DFT results

We ran PET-OMat-S (machine-learned potential) on a neutral C interstitial in Ca3Pd2Au in Cmmm (24-atom cell, from the pure elements) and found that its energy of formation is 1.86 eV.
When the neutral V_Cs defect in monoclinic Br2Cl4Cs2Zr in C2/m (36-atom supercell) is calculated with DFT (r2SCAN), the total magnetization of the cell is 1 μ_B and the largest local magnetic moment (spin contribution) is 0.091 μ_B.
When the tetragonal Ag7Al (100) surface in I4/mmm (10.1-Å-thick slab) is calculated with HSEsol (remark: doubtful), the N(E) within ~0.2 eV of E_F is 0.301 states/eV per atom.
We ran DFT (r2SCAN) on the hexagonal IrMn5 (10-10) surface in P-62m (15.1-Å-thick slab) (remark: doubtful: it includes the strain energy of another functional's geometry) and found that its surface energy σ is 3.28 J/m².